L-antimony(III) oxyfluoride
functional: r2SCAN
net moment: 0.00 μB per atom